Calculated properties

At the LAK on r2SCAN geometries level, a Ga atom (neighbours O at 1.82, 1.84 and 1.88 Å; nearest metal Ga at 2.58 Å; 1.98 Å from the defect) with the most spin in its sphere at an O vacancy (charge +1; the missing O was bonded to 3 Ga; nearest metals Ga at 1.8 Å, Ga at 2.0 Å, Ga at 2.4 Å, Ga at 2.8 Å and Zn at 3.4 Å) in amorphous InGaZnO4 cooled from the melt at 3 K/ps (remark: not checked against measurements; a learned potential made the glass; the isotropic part lacks core polarization; this form is never the stable one in HSE06) shows an isotropic ⁶⁹Ga hyperfine interaction A_iso of 1551 MHz, a principal ⁶⁹Ga hyperfine coupling constant of smallest magnitude of 1466 MHz, a principal value of A(⁶⁹Ga) with the second-largest magnitude of 1470 MHz and a principal ⁶⁹Ga HFCC (largest in magnitude) of 1718 MHz.

According to DFT-r2SCAN, a Ga atom (neighbours O at 1.80, 1.81, 1.83 and 1.89 Å; nearest metal Zn at 3.00 Å; 4.66 Å from the defect) at an O vacancy holding one H (charge 0; as H on metal; the missing O was bonded to 3 Ga; nearest metals Ga at 1.6 Å, Ga at 2.1 Å, Ga at 2.1 Å, Zn at 3.4 Å and Ga at 3.5 Å) in amorphous Ga-Zn oxide (Ga:Zn = 2:1) (remark: not checked against measurements; a learned potential made the glass; this method's Ga and In couplings were 30 to 70% too small in two measured radicals; the isotropic part lacks core polarization; this form is never the stable one in HSE06) has an isotropic ⁶⁹Ga hyperfine interaction A_iso of 57.9 MHz, a principal ⁶⁹Ga hyperfine coupling constant of smallest magnitude of 54.0 MHz, a principal value of A(⁶⁹Ga) with the second-largest magnitude of 54.6 MHz and a principal ⁶⁹Ga HFCC (largest in magnitude) of 65.1 MHz.

According to LAK on r2SCAN geometries, a Ga atom (neighbours O at 1.83, 1.86, 1.88 and 1.89 Å; nearest metal Ga at 2.85 Å; 1.79 Å from the defect) at an O vacancy (charge +1; the missing O was bonded to 3 Ga; nearest metals Ga at 1.8 Å, Ga at 1.8 Å, Ga at 1.9 Å, Ga at 3.4 Å and Ga at 3.5 Å) in amorphous-phase Ga2O3 (remark: not checked against measurements; a learned potential made the glass; the isotropic part lacks core polarization; this form is never the stable one in HSE06) has an isotropic ⁶⁹Ga hyperfine interaction A_iso of 15.1 MHz, a principal ⁶⁹Ga hyperfine coupling constant of smallest magnitude of 7.2 MHz, a principal value of A(⁶⁹Ga) with the second-largest magnitude of 9.7 MHz and a principal ⁶⁹Ga HFCC (largest in magnitude) of 28.5 MHz.

At the HSE06 on r2SCAN geometries level, a Ga atom (neighbours O at 1.85, 1.86, 1.88 and 1.90 Å; nearest metal Zn at 2.83 Å; 4.6 Å from the defect) at an O vacancy (charge +1; the missing O was bonded to 1 In and 2 Ga; nearest metals In at 2.1 Å, Ga at 2.1 Å, Ga at 2.8 Å, Ga at 3.2 Å and Ga at 3.3 Å) in amorphous In-Ga-Zn oxide (In:Ga:Zn = 1:3:2) (remark: not checked against measurements; a learned potential made the glass; it may ionize in a larger cell; this method's Ga and In couplings were 30 to 70% too small in two measured radicals; the isotropic part lacks core polarization; this form is never the stable one in HSE06) shows an isotropic ⁶⁹Ga hyperfine interaction A_iso of 158 MHz, a principal ⁶⁹Ga hyperfine coupling constant of smallest magnitude of 152 MHz, a principal value of A(⁶⁹Ga) with the second-largest magnitude of 153 MHz and a principal ⁶⁹Ga HFCC (largest in magnitude) of 168 MHz.

At the LAK on r2SCAN geometries level, a Ga atom (neighbours O at 1.82, 1.90, 1.91 and 1.92 Å; nearest metal Ga at 3.04 Å; 1.59 Å from the defect) at an O vacancy (charge +1; the missing O was bonded to 3 Ga; nearest metals Ga at 1.6 Å, Ga at 2.0 Å, Ga at 2.1 Å, Zn at 3.1 Å and Ga at 3.1 Å) in amorphous Ga-Zn oxide (Ga:Zn = 5:1) (remark: not checked against measurements; a learned potential made the glass; the isotropic part lacks core polarization; this form is never the stable one in HSE06) shows an isotropic ⁶⁹Ga hyperfine interaction A_iso of 99.0 MHz, a principal ⁶⁹Ga hyperfine coupling constant of smallest magnitude of 87.0 MHz, a principal value of A(⁶⁹Ga) with the second-largest magnitude of 89.0 MHz and a principal ⁶⁹Ga HFCC (largest in magnitude) of 120 MHz.

According to LAK on r2SCAN geometries, a Ga atom (neighbours O at 1.86, 1.88, 2.01 and 2.14 Å; H at 1.59 Å; nearest metal Ga at 2.86 Å; 1.59 Å from the defect) at an O vacancy holding one H (charge 0; as H on metal; the missing O was bonded to 2 Ga and 1 Zn; nearest metals Ga at 1.9 Å, Ga at 1.9 Å, Zn at 2.0 Å, Ga at 3.6 Å and Ga at 3.6 Å) in amorphous gallium-zinc oxide (1:1 Ga:Zn) (remark: not checked against measurements; a learned potential made the glass; it may ionize in a larger cell; the isotropic part lacks core polarization; this form is never the stable one in HSE06) has an isotropic ⁶⁹Ga hyperfine interaction A_iso of 549 MHz, a principal ⁶⁹Ga hyperfine coupling constant of smallest magnitude of 532 MHz, a principal value of A(⁶⁹Ga) with the second-largest magnitude of 533 MHz and a principal ⁶⁹Ga HFCC (largest in magnitude) of 583 MHz.

According to HSE06 on r2SCAN geometries, a Ga atom (neighbours O at 1.79, 1.86 and 1.86 Å; nearest metal Zn at 2.55 Å; 1.63 Å from the defect) with the most spin in its sphere at an O vacancy (charge +1; the missing O was bonded to 1 Ga and 2 Zn; nearest metals Ga at 1.6 Å, Zn at 1.7 Å, Zn at 2.6 Å, Ga at 3.0 Å and Zn at 3.7 Å) in amorphous InGaZnO_x (In/Ga/Zn molar ratio 1/3/6) (remark: not checked against measurements; a learned potential made the glass; this method's Ga and In couplings were 30 to 70% too small in two measured radicals; the isotropic part lacks core polarization; this form is never the stable one in HSE06) has an isotropic ⁶⁹Ga hyperfine interaction A_iso of 1026 MHz, a principal ⁶⁹Ga hyperfine coupling constant of smallest magnitude of 952 MHz, a principal value of A(⁶⁹Ga) with the second-largest magnitude of 955 MHz and a principal ⁶⁹Ga HFCC (largest in magnitude) of 1172 MHz.

At the LAK on r2SCAN geometries level, a Ga atom (neighbours O at 1.89, 1.93, 1.98 and 2.18 Å; nearest metal Ga at 2.68 Å; 5.16 Å from the defect) with the most spin in its sphere at an O vacancy holding one H (charge 0; as H on metal; the missing O was bonded to 2 Ga; nearest metals Ga at 1.8 Å, Ga at 2.5 Å, Zn at 2.7 Å, Ga at 2.8 Å and Zn at 3.0 Å) in amorphous InGaZnO_x (In/Ga/Zn molar ratio 1/4/1) (remark: not checked against measurements; a learned potential made the glass; the isotropic part lacks core polarization; this form is never the stable one in HSE06) shows an isotropic ⁶⁹Ga hyperfine interaction A_iso of 2848 MHz, a principal ⁶⁹Ga hyperfine coupling constant of smallest magnitude of 2783 MHz, a principal value of A(⁶⁹Ga) with the second-largest magnitude of 2788 MHz and a principal ⁶⁹Ga HFCC (largest in magnitude) of 2972 MHz.

According to LAK on r2SCAN geometries, a Ga atom (neighbours O at 1.83, 1.84, 1.85 and 1.87 Å; H at 2.13 Å; nearest metal Ga at 2.78 Å; 2.13 Å from the defect) at interstitial H (charge 0; as H on metal; nearest metals Ga at 2.1 Å, Ga at 2.2 Å, Ga at 2.9 Å, Ga at 2.9 Å and In at 3.1 Å) in amorphous indium-gallium oxide (1:5 In:Ga) (remark: a learned potential made the glass; the structure isn't a minimum in HSE06; the isotropic part lacks core polarization; this form is never the stable one in HSE06) has an isotropic ⁶⁹Ga hyperfine interaction A_iso of -112 MHz, a principal ⁶⁹Ga hyperfine coupling constant of smallest magnitude of -105 MHz, a principal value of A(⁶⁹Ga) with the second-largest magnitude of -113 MHz and a principal ⁶⁹Ga HFCC (largest in magnitude) of -119 MHz.